Calculated properties

K$_2$Ca$_5$S$_2$ (P$\bar{3}$m1, trigonal)
functional: r2SCAN+rVV10
magnetic moment: 0.08 μ_B/atom

Ni$_2$InSb (Pmma, orthorhombic)
functional: r2SCAN+rVV10
ρ$_{calc}$: 8.71 g cm⁻³
energy relative to competing phases: 45 meV/atom
cohesive energy E$_c$: 4.00 eV/atom
N(E$_F$): 0.38 per eV per atom

Ga$_2$O$_3$ (Pbcn, orthorhombic)
functional: hybrid DFT (HSE06)
calculated minimum direct band gap: 4.46 eV
calculated electronic band gap E$_g$ with SOC included: 4.30 eV
experiment: Ga2O3 (β, C2/m): smallest direct gap 4.9 eV (ARPES), band gap 4.6 eV

Mo$_3$Ge$_2$N$_2$ (P$\bar{6}$m2, hexagonal)
functional: DFT (r2SCAN)
magnetic moment: 0.00 μ_B/atom